Computed values

## amorphous 2:3:1 indium-gallium-zinc oxide, In atom (neighbours O at 2.13, 2.14, 2.17, 2.25 and 2.30 Å; H at 1.94 Å; nearest metal In at 3.16 Å; 1.94 Å from the defect) at an O vacancy holding one H (charge 0; as H on metal; the missing O was bonded to 3 In; nearest metals In at 2.0 Å, In at 2.1 Å, Ga at 2.4 Å, In at 2.6 Å and Ga at 3.1 Å)
LAK on r2SCAN geometries results
remark: not checked against measurements; a learned potential made the glass; it may ionize in a larger cell; the isotropic part lacks core polarization; this form is never the stable one in HSE06
isotropic ¹¹⁵In hyperfine coupling: 259 MHz
principal ¹¹⁵In hyperfine value (smallest in size): 247 MHz
principal ¹¹⁵In hyperfine value (middle in size): 248 MHz
principal ¹¹⁵In hyperfine value (largest in size): 281 MHz

## decomposition of chemisorbed or physisorbed Hf(NH3)Cl to surface-bound Hf(NH3) and Cl on Hf/N-terminated HfN(100)
harmonic transition-state theory on RPBE//rev-vdW-DF2 results
remark: a lower minimum than the products' lies just after the saddle
log10 of the backward rate constant in s⁻¹ (300 °C, per site at unit coverages): 10.1

## tetragonal SrTiO3, Os-for-Ti substitution, N↑ − N↓ equivalent to 0 μB at q = +4 and 1 μB at q = +3
DFT-r2SCAN results
remark: depends on the cell's size; may include a distortion of the host itself; such energies were too low in their lab check
vertical emission energy if radiative (electron capture at charge +4): 1.21 eV
vertical photoionization energy (hole release from charge +4): 1.09 eV

## reaction Ir(CH2CHCHCH2)(Cp)* → Ir(cyclo[CCHCHCHCH])(CH2CHCHCH2)* + H* on Ir(211)
rev-vdW-DF2 results
remark: this method missed its lab check
activation barrier from the adsorbed reactant: 0.31 eV
energy of the transition state relative to the gas-phase reactant: -4.16 eV

## first intermediate in silicon nitride wet etching, modeled as aqueous Si-N hydrolysis of the Si(OH)3-NHSi(OH)3 cluster with assistance from NH3, 3 further explicit waters, etchant at 1 mol/L, associative path; at this point: adduct
ωB97M-V/SMD//B3LYP-D4 results
Si-N Wiberg bond order (bond to the leaving group): 0.71
intrinsic atomic orbital charge on the central Si: 1.82 e
intrinsic atomic orbital charge on the leaving N: -1.21 e

## BAs (space group F-43m) doped with 5.7×10²⁰ cm⁻³ Te occupying 1.56% of the As sublattice, neutral dopants arranged periodically, fixed undoped r2SCAN cell, without spin-orbit interaction
LAK on r2SCAN geometries results
remark: not checked against measurements
dopant scattering potential for electrons (rms matrix element times cell volume, between states 0.66 Å⁻¹ apart and 0.01 eV from the band edge): 40 eV Å³

## In vacancy close to the interface between Al2O3 and the cation-terminated (001) surface of In0.5Ga0.5As, 6.4 Å into the In0.5Ga0.5As from interface 2, the lower cation-terminated (001) face of In0.5Ga0.5As against Al2O3, at a site bonded to 4 As
DFT-r2SCAN results
remark: one site in one model; shallow levels aren't counted; the defect moves or rebonds away from this site
stable charge across the gap of In0.5Ga0.5As: 1 e

## the aqueous oxidation of the Si-H bond of Si(SiH3)3-H (a cluster model of silicon) by H2O2, no further explicit waters, etchant at 1 mol/L, one-step oxidation
PBE0-D3(BJ)/SMD//B3LYP-D4 results
remark: this method missed its lab check; the change with temperature is unreliable; a closed shell was kept, though an open one is lower; B3LYP-D4 and ωB97M-V disagree, so the saddle may be misplaced
log10 of the Eyring rate per bond in s⁻¹ (80 °C, 1 mol/L of etchant): -9.1

## gaseous Hf(OMe)4(py), name: tetramethoxo(pyridine)hafnium
binary-encounter-Bethe (BEB) theory on Hartree-Fock orbitals with an ωB97M-V threshold results
remark: not checked against measurements
total electron-impact ionization cross section at 10 eV: 0.320 Å²
total electron-impact ionization cross section at 12 eV: 1.55 Å²
total electron-impact ionization cross section at 15 eV: 4.44 Å²
total electron-impact ionization cross section at 20 eV: 10.9 Å²
total electron-impact ionization cross section at 30 eV: 21.3 Å²
total electron-impact ionization cross section at 50 eV: 30.8 Å²

## layer of atomic O on the TiN(100) surface, 9.8 oxygen atoms per square nanometer
BEEF-vdW on rescaled rev-vdW-DF2 geometries results
remark: the same calculation in rev-vdW-DF2 missed its lab check on pure metals; metastable, as a structure with a displaced host atom lies over 1 eV lower
mean adsorption energy per O atom (O taken from gaseous H2O minus H2, negative if exothermic): 0.42 eV

## hawleyite (CdS), Te-for-S substitution
r2SCAN with HSE06 band edges + a polaron self-interaction correction results
remark: may be too deep
transition level above valence band (+1/0): 0.19 eV
transition level below conduction band (+1/0): 1.92 eV

## a-InGaZnO4 terminated by OH at an areal density of 6.9 nm⁻², loss peak (mostly the bend of OH bonded to Al and In) in the infrared difference spectrum (after less before, reacting groups only, field normal to the surface, 20 cm-1 line width) of the step O-H* + O-AlCl2* → (O)2AlCl* + HCl (earlier: AlCl3 monomer binds at O-H and loses Cl as HCl), in-plane cell area of 1.2 nm²
r2SCAN+rVV10 results
remark: not checked against measurements; one small patch, and a learned potential made the glass; other bonds also changed, which the equation doesn't show; the product may have lower forms
infrared intensity lost (per cell, as that of one line of the same height): 6.1 km/mol

## H/Si(110) (1 ML, on-top sites), ordered monolayer of the alkyne C12H5F17 (Si-H* + R-C≡CH → Si-CH=CHR*, R = 1H,1H,2H,2H-perfluorodecyl), grafting density 3.19 molecules/nm², 2 per simulation cell
rev-vdW-DF2 results
remark: not checked against measurements
reaction energy per molecule (from the uncoated surface and the gas, negative if favourable): -2.66 eV
reaction energy per area (from the uncoated surface and the gas, negative if favourable): -8.5 eV/nm²

## OsAl (Pm-3m), Ag migration by the vacancy mechanism, on Al's site, paired with a vacancy of Al
RPBE on r2SCAN geometries results
remark: not checked against measurements; an upper bound; activation energies built on it missed their lab check
migration barrier (in all three dimensions): 2.95 eV
top of the highest hop in which the guest moves (above the lowest guest-vacancy pair): 0.77 eV

## h-BN, Si-for-B substitution adjacent to B on the N site, at the measured lattice, charge 0, spin 1/2, about Cs symmetry, nucleus: N with 2 B at 1.43 to 1.45 Å and 1 Si at 1.66 Å, 3.01 Å from the atom with the most spin, mean of 2 alike
r2SCAN on HSE06 geometries results
remark: in a test radical the isotropic part was over 25% off the all-electron value
isotropic ¹⁴N hyperfine coupling a: 1.04 MHz
axial ¹⁴N hyperfine coupling b (A∥ = a + 2b): 0.87 MHz

## bare monoclinic-phase ZrO2 (-111) substrate, C atom (bonded to H, 2 C and Zr; one of 5 alike) of intact adsorbed ZrCp(NMe2)3, surface coverage 0.75 nm⁻²
r2SCAN ΔSCF on r2SCAN+rVV10 geometries results
remark: its lab check passed, but had no case like this
core-level C 1s binding energy (from the vacuum level of the adsorbate-free surface, calibrated to one measured line): 290.10 eV